Calculated properties

barium indium germanide Ba$_3$In$_2$Ge$_4$ (C2/m, #12)
functional: r2SCAN-L
calculated band gap: 0.00 eV

gold indium tin antimonide Au$_4$In$_2$SnSb (I4/mmm, #139)
functional: r²SCAN
calculated band gap: 0.00 eV

GdMn2Si2 (I4/mmm), (100) surface, 5.8 Å film
functional: HSE03
calculated band gap: 0.00 eV

Ta3W4 (I4/mmm), (001) surface, 11.3 Å film
functional: r²SCAN
calculated band gap: 0.00 eV

Sr6RhSb2, (10-10) film, about 8 Å thick (on the ordered crystal's own axes)
functional: HISS+SOC
calculated band gap: 0.00 eV

MnNi$_3$Ga intermetallic, thin film exposing the (110) face, ~8 Å thick, indexed on the ordered crystal's axes
functional: HSE
calculated band gap: 0.00 eV

HfTaS2Se2 (C2/m, monoclinic), freestanding sheet, 2 layers
functional: HSE06+D3(BJ)
calculated band gap: 0.00 eV

barium strontium oxide BaSr$_3$O$_8$ (Immm, #71)
functional: DD-r2SCANH
calculated band gap: 6.03 eV

Au$_8$Al intermetallic (I4/mmm, #139)
functional: HSEsol
calculated band gap: 0.00 eV

Pd$_2$Al intermetallic (Pnma, #62), (001) slab, 15.6 Å thick film
functional: DFT-LDA
calculated band gap: 0.00 eV

mercury indium lead chloride HgIn$_2$PbCl$_4$ (C2/m, #12), (010) slab, 6.5 Å thick film
functional: HSE
calculated band gap: 2.54 eV

thallium mercury selenide Tl$_2$HgSe$_2$ (Pbam, #55), (010) slab, 17.1 Å thick film
functional: HISS
calculated band gap: 1.37 eV

SrMgPd$_4$Sn$_2$ intermetallic (R$\bar{3}$m, #166), (11$\bar{2}$0) slab, 11.3 Å thick film
functional: rev-vdW-DF2
calculated band gap: 0.00 eV

LaBiO4, (001) film, about 10 Å thick (on the ordered crystal's own axes), with S for the outermost O
functional: HISS
calculated band gap: 1.71 eV

calcium lutetium oxide CaLu$_2$O$_4$ (Cmcm, #63)
functional: r²SCAN
calculated band gap: 3.48 eV

Sc$_2$Co$_4$MgZn intermetallic (Amm2, #38)
functional: GGA-PBEsol
calculated band gap: 0.00 eV

La5Ag4 (C2/m)
functional: HSE03
calculated band gap: 0.00 eV

PtIn$_5$ intermetallic (I4/mcm, #140), (100) slab, 7.0 Å thick film
functional: HISS
calculated band gap: 0.00 eV

VMnAl2 (F-43m)
functional: HISS
calculated band gap: 0.38 eV

Ga$_2$Al$_3$PAs$_4$ (Imm2, #44), (100) slab, 8.0 Å thick film
functional: HSE
calculated band gap: 1.76 eV

Ti$_2$MoPd intermetallic (Fm$\bar{3}$m, #225), (110) slab, 4.4 Å thick film
functional: HSE12s
calculated band gap: 0.00 eV

Nb$_4$B$_2$SnGe (P$\bar{6}$m2, #187), (11$\bar{2}$0) slab, 4.9 Å thick film
functional: r2SCAN+SOC
calculated band gap: 0.00 eV

ScZrIn intermetallic (P6$_3$/mmc, #194)
functional: HSEsol+SOC
calculated band gap: 0.00 eV

InBiS (C2/m)
functional: MS-PBEl
calculated band gap: 0.76 eV

SnPo (F$\bar{4}$3m, #216), (110) slab, 7.6 Å thick film
functional: DFT-LDA
calculated band gap: 0.17 eV

LuZn$_2$ intermetallic (Imma, #74)
functional: HISS
calculated band gap: 0.00 eV

ZnInGaSnN$_4$ (Pm, #6)
functional: HSE
calculated band gap: 0.66 eV

Cd$_3$Zn$_2$S$_3$Se$_2$ (Imm2, #44), (100) slab, 6.0 Å thick film
functional: HISS
calculated band gap: 2.76 eV

MgPb$_4$S$_4$Se (C2/m, #12), (110) slab, 11.6 Å thick film
functional: TASK
calculated band gap: 2.38 eV

zirconium ruthenium oxide Zr$_3$RuO (Cmcm, #63)
functional: HSE12
calculated band gap: 0.00 eV

Ti$_3$Cu$_2$ intermetallic (I4/mmm, #139), (110) slab, 8.7 Å thick film
functional: HSEsol
calculated band gap: 0.00 eV

CaPtSn (P-62m), (10-10) surface, 19.1 Å film
functional: GGA-PBEsol
calculated band gap: 0.00 eV